Computed values

[DFT-r2SCAN] Rh-Pd compound RhPd (No. 123), at the lattice parameters of RhNi: phonon-limited in-plane resistivity ρab at room temperature = 3.621 μΩ cm, 300 K lattice-scattering resistivity along c = 3.430 μΩ cm, electron-phonon interaction constant lambda = 0.286, mean free path le of conduction electrons at room temperature = 11.93 nm
[DFT-r2SCAN] barium yttrium zinc germanide BaYZn2Ge2 (No. 164): phonon-limited in-plane resistivity ρab at room temperature = 62.55 μΩ cm, 300 K lattice-scattering resistivity along c = 221.0 μΩ cm, electron-phonon interaction constant lambda = 0.627, mean free path le of conduction electrons at room temperature = 2.631 nm
[DFT-r2SCAN] ZrNiSi4 (R-3m): phonon-limited in-plane resistivity ρab at room temperature = 38.79 μΩ cm, 300 K lattice-scattering resistivity along c = 16.14 μΩ cm, electron-phonon interaction constant lambda = 0.246, mean free path le of conduction electrons at room temperature = 10.45 nm
[DFT-PBEsol] Sc-Zr-Cu-Ga compound ScZrCu2Ga2 (No. 187), at the lattice parameters of YZrCu2Ga2: phonon-limited in-plane resistivity ρab at room temperature = 98.39 μΩ cm, 300 K lattice-scattering resistivity along c = 120.8 μΩ cm, electron-phonon interaction constant lambda = 0.871, mean free path le of conduction electrons at room temperature = 2.140 nm
[DFT-PBEsol] trigonal BaSi2, at 6 gigapascals: phonon-limited in-plane resistivity ρab at room temperature = 19.44 μΩ cm, 300 K lattice-scattering resistivity along c = 38.83 μΩ cm, electron-phonon interaction constant lambda = 0.438, mean free path le of conduction electrons at room temperature = 7.914 nm
[DFT-r2SCAN] Zr3CN (R32) (remark: doubtful): phonon-limited in-plane resistivity ρab at room temperature = 148.0 μΩ cm, 300 K lattice-scattering resistivity along c = 96.74 μΩ cm, electron-phonon interaction constant lambda = 0.972, mean free path le of conduction electrons at room temperature = 1.478 nm
[DFT-PBEsol] Ta2PtAl3 (P63/mmc), on the lattice of Ta2NiAl3: phonon-limited in-plane resistivity ρab at room temperature = 23.51 μΩ cm, 300 K lattice-scattering resistivity along c = 6.920 μΩ cm, electron-phonon interaction constant lambda = 0.121, mean free path le of conduction electrons at room temperature = 19.81 nm
[DFT-r2SCAN] SrPt2ZnCd (I-4m2): phonon-limited in-plane resistivity ρab at room temperature = 16.92 μΩ cm, 300 K lattice-scattering resistivity along c = 9.839 μΩ cm, electron-phonon interaction constant lambda = 0.301, mean free path le of conduction electrons at room temperature = 12.23 nm